Simulation summary

HSE06 ΔSCF on r2SCAN+rVV10 geometries run on clean monoclinic ZrO2(-111) surface, surface Zr atom (bonded to 6 O, and to F of the adsorbate; 0.8 Å below the adsorbate-free surface's top heavy atom) beside intact adsorbed HF, areal coverage of 0.75 per square nanometer (remark: its lab check passed, but had no case like this; at best metastable, as a reacted form is lower; less sure for a transition metal in a compound) finished: core-level Zr 3d5/2 binding-energy shift (relative to the substrate's own line) = 0.09 eV